{"compound": "SnCdSe2", "system": "nanosheet, +0.75% uniaxial strain along a shortest lattice vector", "method": "PBE", "remark": "doubtful", "electron affinity (EA) [eV]": 4.17}
{"compound": "Mo2SSe3", "system": "sheet, -1% uniaxial strain in its plane, at right angles to a shortest lattice vector", "method": "HSEsol", "remark": "doubtful", "electron affinity (EA) [eV]": 3.58}
{"compound": "SnO", "system": "nanosheet, +1.5% uniaxial strain along a shortest lattice vector", "method": "r²SCAN", "electron affinity (EA) [eV]": 2.36}
{"compound": "BN", "system": "nanosheet", "method": "WC", "electron affinity (EA) [eV]": 1.21}